Computed values

| formula | space group | system | method | remark | result |
|---|---|---|---|---|---|
| Rb$_{2}$PBr$_{5}$(100) surface | I4mm | film 11.6 angstroms in thickness | PBEsol | - | specific surface energy 0.11 J/m^2 |
| CrGeO$_{4}$(100) surface | I4$_{1}$md | film 9.3 angstroms in thickness | r2SCAN+rVV10 | - | magnetization M 0.33 Bohr magnetons per atom |
| NiBF$_{5}$ | C2/c | - | BEEF-vdW | not the ground state | highest spin magnetic moment among all atomic sites 1.748 Bohr magnetons |
| Hf$_{4}$MoPd(110) surface | P4/mmm | film 9.4 angstroms in thickness | HSE06 | - | near-Fermi-level density of states (DOS, window half-width ≈ 0.2 eV) 0.912 states/eV per atom |
| D019 Co3Pt | P63/mmc | neutral Pt vacancy, 24-atom cell | LDA | - | near-Fermi-level density of states (DOS, window half-width ≈ 0.4 eV) 1.078 states/eV per atom; spin polarization ratio near the Fermi energy -55.65 %; net magnetic moment of the simulation cell (spin only) 32.56 Bohr magnetons; highest spin magnetic moment among all atomic sites 1.742 Bohr magnetons |
| CsHgInCl6 | P312 | (11-20) surface, 6.8 Å film | HISS | - | calculated energy gap 5.39 eV |
| Nb$_{2}$Ir$_{9}$Rh | P4/mmm | - | r2SCAN+rVV10 | - | near-Fermi-level density of states (DOS, window half-width ≈ 0.4 eV) 0.762 states/eV per atom |
| MgIrGe | P$\bar{6}$2m | - | MS0 | doubtful | near-Fermi-level density of states (DOS, window half-width ≈ 0.2 eV) 0.343 states/eV per atom |
| Sn$_{2}$PtS$_{6}$ | C2/m | - | rVV10 | - | direction-averaged hole mass m$_{h}$ (harmonic mean) 0.472 m_e; Hill-averaged shear modulus G$_{H}$ 24.45 GPa; Young's modulus (Voigt–Reuss–Hill average) 61.15 GPa; Poisson's ratio ν$_{H}$ in the Hill approximation 0.251 |
| Sn$_{2}$SiSe$_{3}$S | Cm | - | B3LYP | - | calculated energy gap 1.74 eV |
| thortveitite-type indium disilicate | - | Ti substituting for In, 1 in every 8 substituted | optB88-vdW | doubtful: it includes the strain energy of another functional's geometry | ΔE$_{sub}$ -3.39 eV |
| Cs2NbOCl5 | I4mm | Se substituting for Cl (site 1 of 2), 1 in 20 | HSE06 | - | lattice constant a 7.335 angstrom; unit-cell edge length c 10.92 angstrom; mean separation between the doped site and its nearest neighbour (NN) 2.769 angstrom; per-atom volume change ΔV/V$_{0}$ 2.013 % |
| GaGe$_{2}$Bi(110) surface | I$\bar{4}$2d | film 10.6 angstroms in thickness | r2SCAN | - | specific surface energy 0.68 J/m^2 |
| TiAl3-type Pd$_{3}$In | I4/mmm | Y substituting for In, 12.5% Y doping | mBEEF | - | near-Fermi-level density of states (DOS, window half-width ≈ 0.4 eV) 0.546 states/eV per atom |
| Sc$_{2}$CoSi$_{2}$ | P4/mbm | neutral Co-on-Si antisite defect, supercell size: 30 atoms | HSE06 | - | near-Fermi-level density of states (DOS, window half-width ≈ 0.4 eV) 0.358 states/eV per atom; spin polarization ratio near the Fermi energy 18.53 %; net magnetic moment of the simulation cell (spin only) 8.287 Bohr magnetons; highest spin magnetic moment among all atomic sites 1.811 Bohr magnetons |
| tantalum phosphide | I4$_{1}$md | Hf substituting for Ta, 1 in every 18 substituted | r2SCAN | - | ΔE$_{sub}$ -0.38 eV |
| H$_{4}$NI | P4/nmm | Te substituting for I, 1 in every 8 substituted | mBEEF | - | net magnetic moment of the simulation cell (spin only) 1.002 Bohr magnetons; highest spin magnetic moment among all atomic sites 0.448 Bohr magnetons |
| Au$_{2}$Ag$_{7}$Ga$_{2}$(010) surface | C2/m | film 12.0 angstroms in thickness | r2SCAN | - | E$_{vac}$ − E$_{F}$ 4.40 eV |
| InGeGaTe$_{3}$(11$\bar{2}$0) surface | P3m1 | film 4.2 angstroms in thickness | r2SCAN | - | IP 5.16 eV |
| Ta3Ir2PdGaAlIn | Pm | - | PET-OMAD-S (machine-learned potential) | - | transverse elastic wave velocity in the polycrystal 2.443 km/s; θ$_{D}$^el 323.8 K |
| PdIn | C2/m | - | PET-OMAD-S (machine-learned potential) | - | mean atomic volume 18.3 Å3/atom |
| CoAg2Cu | P3m1 | Pd substituting for Cu (next to 3 Ag and 9 Cu), 11.1% Pd | r2SCAN | doubtful: the cells may differ in a second way, such as a distortion that only some of them made, so their differences needn't come from the stated change | near-Fermi-level density of states (DOS, window half-width ≈ 0.4 eV) 0.451 states/eV per atom; spin polarization ratio near the Fermi energy -40.33 % |
| BaMgZn2Al2 | P-3m1 | In substituting for Zn, 1 in 8 | r2SCAN | - | near-Fermi-level density of states (DOS, window half-width ≈ 0.4 eV) 0.439 states/eV per atom |
| Y2BiSbO8 | Cmmm | - | SevenNet-0 (machine-learned potential) | - | Hill-averaged shear modulus G$_{H}$ 59.02 GPa; Young's modulus (Voigt–Reuss–Hill average) 154.6 GPa; Poisson's ratio ν$_{H}$ in the Hill approximation 0.309; longitudinal sound speed in the polycrystalline material 5.910 km/s; transverse elastic wave velocity in the polycrystal 3.104 km/s; θ$_{D}$^el 425.0 K |